First-principles data

SiH4 adsorbed on W(110), with half a layer of O in threefold hollows (2×1), coverage 0.88 per nm², intact / r²SCAN+rVV10 (remark: at best metastable, as a reacted form is lower in r2SCAN+rVV10) / shortest bond from adsorbate H to surface W: 1.99 Å / largest change in Si-H bond length on adsorption: 0.058 Å
SiMe2(NMe2)2 adsorbed on bare monoclinic WO3(001), coverage 0.92 per nm², intact / r²SCAN+rVV10 (remark: the gap nearly closes, so it's sensitive to the cell and method) / shortest bond from adsorbate H to surface W: 2.59 Å / largest change in Si-N bond length on adsorption: 0.022 Å / largest change in Si-C bond length on adsorption: -0.017 Å